1. alpha-Al2O3 (space group R-3c): r²SCAN rms displacement at 298 K (Al, c) 0.054 Å, rms displacement at 298 K (Al, perpendicular to c) 0.053 Å, rms displacement at 298 K (O, c) 0.059 Å, rms displacement at 298 K (O, perpendicular to c) 0.056 Å
2. orthorhombic Ca2MgSb2 (space group No. 36): r2SCAN+rVV10 rms displacement at 298 K (Ca, a) 0.109 Å, rms displacement at 298 K (Ca, b) 0.126 Å, rms displacement at 298 K (Ca, c) 0.158 Å, rms displacement at 298 K (Mg, a) 0.103 Å, rms displacement at 298 K (Mg, b) 0.114 Å, rms displacement at 298 K (Mg, c) 0.131 Å
3. LiNi2P3O10 (space group P21/m): r2SCAN+U rms displacement at 298 K (P, a) 0.063 Å, rms displacement at 298 K (P, b) 0.068 Å, rms displacement at 298 K (P, c) 0.060 Å, rms displacement at 298 K (O, a) 0.085 Å, rms displacement at 298 K (O, b) 0.089 Å, rms displacement at 298 K (O, c) 0.082 Å
4. triclinic C8H10CoN4O6S2 (space group No. 2): r2SCAN+rVV10 rms displacement at 298 K (O, a) 0.147 Å, rms displacement at 298 K (O, b) 0.143 Å, rms displacement at 298 K (O, c) 0.114 Å, rms displacement at 298 K (N, a) 0.121 Å, rms displacement at 298 K (N, b) 0.117 Å, rms displacement at 298 K (N, c) 0.097 Å
5. triclinic Cl2NbSe2 (space group No. 2): r2SCAN+rVV10 rms displacement at 298 K (Cl, a) 0.103 Å, rms displacement at 298 K (Cl, b) 0.104 Å, rms displacement at 298 K (Cl, c) 0.122 Å
6. orthorhombic HORb (space group No. 36): r²SCAN rms displacement at 298 K (H, a) 0.179 Å, rms displacement at 298 K (H, b) 0.189 Å, rms displacement at 298 K (H, c) 0.177 Å
7. tetragonal AlCsH8N4 (space group No. 85): r2SCAN+rVV10 rms displacement at 298 K (Cs, c) 0.177 Å, rms displacement at 298 K (Cs, perpendicular to c) 0.148 Å, rms displacement at 298 K (Al, c) 0.126 Å, rms displacement at 298 K (Al, perpendicular to c) 0.121 Å, rms displacement at 298 K (N, c) 0.153 Å, rms displacement at 298 K (N, perpendicular to c) 0.172 Å
8. La2ZnRhO6 (space group P21/c): r²SCAN rms displacement at 298 K (Rh, a) 0.056 Å, rms displacement at 298 K (Rh, b) 0.058 Å, rms displacement at 298 K (Rh, c) 0.058 Å, rms displacement at 298 K (O, a) 0.085 Å, rms displacement at 298 K (O, b) 0.090 Å, rms displacement at 298 K (O, c) 0.086 Å
9. trigonal Ag3C6KMnN6 (space group No. 149): r²SCAN rms displacement at 298 K (K, c) 0.193 Å, rms displacement at 298 K (K, perpendicular to c) 0.181 Å, rms displacement at 298 K (Ag, c) 0.165 Å, rms displacement at 298 K (Ag, perpendicular to c) 0.234 Å, rms displacement at 298 K (Mn, c) 0.107 Å, rms displacement at 298 K (Mn, perpendicular to c) 0.157 Å
10. monoclinic AsO5ScSr (space group No. 15): r²SCAN rms displacement at 298 K (Sr, a) 0.110 Å, rms displacement at 298 K (Sr, b) 0.074 Å, rms displacement at 298 K (Sr, c) 0.141 Å, rms displacement at 298 K (Sc, a) 0.080 Å, rms displacement at 298 K (Sc, b) 0.077 Å, rms displacement at 298 K (Sc, c) 0.070 Å
11. La2AgGaS5 (space group Cmc21): r²SCAN rms displacement at 298 K (Ag, a) 0.147 Å, rms displacement at 298 K (Ag, b) 0.132 Å, rms displacement at 298 K (Ag, c) 0.182 Å, rms displacement at 298 K (La, a) 0.077 Å, rms displacement at 298 K (La, b) 0.112 Å, rms displacement at 298 K (La, c) 0.095 Å
12. monoclinic Cu4K2Se9Y4 (space group No. 12): r²SCAN rms displacement at 298 K (K, a) 0.143 Å, rms displacement at 298 K (K, b) 0.129 Å, rms displacement at 298 K (K, c) 0.171 Å, rms displacement at 298 K (Y, a) 0.097 Å, rms displacement at 298 K (Y, b) 0.086 Å, rms displacement at 298 K (Y, c) 0.092 Å
13. orthorhombic K3NbS4 (space group No. 62): r2SCAN+rVV10 rms displacement at 298 K (S, a) 0.145 Å, rms displacement at 298 K (S, b) 0.170 Å, rms displacement at 298 K (S, c) 0.159 Å
14. monoclinic C6CoCs2N6Na (space group No. 14): r²SCAN rms displacement at 298 K (Co, a) 0.129 Å, rms displacement at 298 K (Co, b) 0.125 Å, rms displacement at 298 K (Co, c) 0.123 Å, rms displacement at 298 K (C, a) 0.153 Å, rms displacement at 298 K (C, b) 0.150 Å, rms displacement at 298 K (C, c) 0.149 Å
15. rhombohedral Ca4IrO6 (space group No. 167): r²SCAN rms displacement at 298 K (Ca, c) 0.075 Å, rms displacement at 298 K (Ca, perpendicular to c) 0.085 Å, rms displacement at 298 K (Ir, c) 0.051 Å, rms displacement at 298 K (Ir, perpendicular to c) 0.061 Å, rms displacement at 298 K (O, c) 0.077 Å, rms displacement at 298 K (O, perpendicular to c) 0.093 Å
16. orthorhombic BaCaSi (space group No. 62): r²SCAN rms displacement at 298 K (Si, a) 0.111 Å, rms displacement at 298 K (Si, b) 0.108 Å, rms displacement at 298 K (Si, c) 0.112 Å
17. tetragonal BiGaO6Ru (space group No. 102): r²SCAN rms displacement at 298 K (O, c) 0.066 Å, rms displacement at 298 K (O, perpendicular to c) 0.082 Å
18. orthorhombic In2S4Sr (space group No. 66): r2SCAN+rVV10 rms displacement at 298 K (Sr, a) 0.128 Å, rms displacement at 298 K (Sr, b) 0.113 Å, rms displacement at 298 K (Sr, c) 0.104 Å, rms displacement at 298 K (In, a) 0.087 Å, rms displacement at 298 K (In, b) 0.126 Å, rms displacement at 298 K (In, c) 0.125 Å
19. rhombohedral NaO6Sr3Ta (space group No. 167): r²SCAN rms displacement at 298 K (O, c) 0.083 Å, rms displacement at 298 K (O, perpendicular to c) 0.090 Å
20. β-O5PV: r²SCAN rms displacement at 298 K (V, a) 0.085 Å, rms displacement at 298 K (V, b) 0.069 Å, rms displacement at 298 K (V, c) 0.086 Å, rms displacement at 298 K (P, a) 0.088 Å, rms displacement at 298 K (P, b) 0.063 Å, rms displacement at 298 K (P, c) 0.076 Å
21. double perovskite CaMnO6Ti2 (space group No. 105): r2SCAN+U rms displacement at 298 K (O, c) 0.076 Å, rms displacement at 298 K (O, perpendicular to c) 0.076 Å
22. monoclinic Cu2In2S3Se (space group No. 5): r²SCAN rms displacement at 298 K (Se, a) 0.100 Å, rms displacement at 298 K (Se, b) 0.097 Å, rms displacement at 298 K (Se, c) 0.102 Å, rms displacement at 298 K (S, a) 0.101 Å, rms displacement at 298 K (S, b) 0.100 Å, rms displacement at 298 K (S, c) 0.099 Å
23. monoclinic Eu5O12Ru2 (space group No. 12): r²SCAN rms displacement at 298 K (O, a) 0.080 Å, rms displacement at 298 K (O, b) 0.079 Å, rms displacement at 298 K (O, c) 0.082 Å
24. RbCrUO6(OH)·H2O (space group P21/c): r²SCAN rms displacement at 298 K (Rb, a) 0.184 Å, rms displacement at 298 K (Rb, b) 0.193 Å, rms displacement at 298 K (Rb, c) 0.179 Å, rms displacement at 298 K (Cr, a) 0.140 Å, rms displacement at 298 K (Cr, b) 0.114 Å, rms displacement at 298 K (Cr, c) 0.106 Å